DFT results

When Br_S in Hg1 S4 Zn3 [P-43m] (on 1 of 16 sublattice sites) is calculated with PBEsol, the calculated largest energy gap near the Fermi level is 1.180 eV and the calculated occupied-unoccupied gap is 0.000 eV.

We ran HSE06 on LuCuO3 [Pnma] and found that its calculated largest energy gap near the Fermi level is 1.707 eV and its calculated occupied-unoccupied gap is 1.707 eV.

We ran r2SCAN+D3(BJ)-ATM on neutral V_In in In1 Se3 Y1 [P3m1] (35-atom supercell) (remark: doubtful) and found that its calculated largest energy gap near the Fermi level is 1.292 eV.

We ran HISS on Cd1 Cs1 Cu1 Se2 [Cmme] and found that its calculated largest energy gap near the Fermi level is 3.146 eV and its calculated occupied-unoccupied gap is 3.146 eV.

When Cl_Br in ytterbium oxybromide [P4/nmm] (on 1 of 8 sublattice sites) is calculated with r2SCAN (remark: doubtful; 4f levels left out), the calculated largest energy gap near the Fermi level is 4.770 eV.

We ran r2SCAN on Br6 Ca1 In2 Pb1 [R3] and found that its calculated largest energy gap near the Fermi level is 3.361 eV and its calculated occupied-unoccupied gap is 3.361 eV.

When S substituting for Se in CrSeI [P21/m] (1 in 8) is calculated with rVV10, the calculated largest energy gap near the Fermi level is 0.632 eV and the calculated occupied-unoccupied gap is 0.632 eV.

When neutral V_N in Al2 B1 In1 N4 [P-42m] (32-atom supercell) is calculated with HSE06, the calculated largest energy gap near the Fermi level is 2.399 eV, the calculated occupied-unoccupied gap is 0.660 eV, the total spin moment ms of the cell is 1 Bohr magnetons and the max. atomic spin moment ms is 0.100 Bohr magnetons.